Calculated properties

AlCo2Pr2 (Immm, no. 71)
functional: DFT (PBEsol)
B_0: 88 GPa

B8GeRh18Zn10 (P4/mbm, no. 127)
functional: r2SCAN meta-GGA
B_0: 217 GPa

In2Mg2S5 (P-3m1, no. 164)
functional: r2SCAN meta-GGA
B_0: 31 GPa

SnTeZr (P4/nmm, no. 129)
functional: r²SCAN+rVV10
B_0: 92 GPa

LiNdO8S2 (P-1, no. 2)
functional: r2SCAN meta-GGA
B_0: 59 GPa

Ga16Nd4Pt3 (P4/mmm, no. 123)
functional: r2SCAN meta-GGA
B_0: 93 GPa

InTe3 (Cmcm)
functional: r²SCAN+rVV10
B_0: 39 GPa

Mo2Nb3Ru (P4/mmm, no. 123)
functional: r2SCAN meta-GGA
B_0: 233 GPa

PdSe2Sn (C2/m, no. 12)
functional: r²SCAN+rVV10
B_0: 48 GPa

In2La3 (Immm, no. 71)
functional: r2SCAN meta-GGA
B_0: 44 GPa

CCa12Fe8O48Si3Zr8 (I-4, no. 82)
functional: r²SCAN+U
B_0: 131 GPa

Al4SiO8 (C2/m)
functional: DFT (PBEsol)
B_0: 191 GPa
expt.: Al4SiO8 (mullite, Pbam): bulk modulus = 167.5 GPa (single crystal, 298 K, derived from single-crystal elastic constants, resonant ultrasound spectroscopy)

LaAu2In4 (Pnma)
functional: r2SCAN meta-GGA
B_0: 77 GPa

CaS4Sc2 (Pnma, no. 62)
functional: r²SCAN+rVV10
B_0: 79 GPa

Ga9Lu3Pd2 (Immm, no. 71)
functional: r2SCAN meta-GGA
B_0: 103 GPa

ordered Sc0.25Al0.75N (Amm2, no. 38)
functional: r2SCAN meta-GGA
B_0: 188 GPa

Zr2NiCu (P21/m)
functional: r2SCAN meta-GGA
B_0: 131 GPa

AgCuIn2S4 (I-4, no. 82)
functional: r²SCAN+rVV10
B_0: 70 GPa

BrMg16S15 (I-43m, no. 217)
functional: DFT (PBEsol)
B_0: 50 GPa

Pd2CuIn (I4/mmm)
functional: r2SCAN meta-GGA
B_0: 154 GPa

Cl3InV (P6_3cm, no. 185)
functional: r²SCAN+rVV10
B_0: 26 GPa

PtW (P4/mmm, no. 123)
functional: r2SCAN meta-GGA
B_0: 319 GPa

Ni2Sn (P6_3/mmc, no. 194)
functional: r2SCAN meta-GGA
B_0: 166 GPa

SrIr2Ge2 (I4/mmm)
functional: DFT (PBEsol)
B_0: 113 GPa

RhSe2Cl7 (P21/c)
functional: r²SCAN+rVV10
B_0: 14 GPa

Th2ZnGa3 (Fmmm)
functional: r²SCAN+rVV10
B_0: 102 GPa

B2BiLuO6 (R-3, no. 148)
functional: r²SCAN+rVV10
B_0: 148 GPa

Ge2Mn3 (R-3m, no. 166)
functional: r2SCAN meta-GGA
B_0: 72 GPa

Fe7Ni (Im-3m)
functional: r2SCAN meta-GGA
B_0: 193 GPa

Au3Ca3In (Pnma, no. 62)
functional: r2SCAN meta-GGA
B_0: 57 GPa

Pd3W (I4/mmm, no. 139)
functional: r2SCAN meta-GGA
B_0: 250 GPa

La4O9Ra3 (Cc, no. 9)
functional: r2SCAN meta-GGA
B_0: 65 GPa